DFT results

Crystal  Space group  Case  Functional  d$_{NN}$(P–Zr) at q = -1 [Å]  Displacement of P from the lattice site in charge state -1 [Å]
monoclinic zirconia  -  P replacing O, on the 4e site with 3 Zr + 1 O neighbours at a mean 2.21 Å  hybrid DFT (HSE06)  2.42  0.94
HfZrO4  P21  P on O's site, an ordered alloy, on the 2a site with 2 Zr + 1 Hf + 1 O neighbours at a mean 2.21 Å  hybrid DFT (HSE06)  2.37  0.60